Calculated properties

monoclinic AgNiLa₂ in P2₁/m | DFT (r2SCAN) | density of states at the Fermi level 0.85 per eV per atom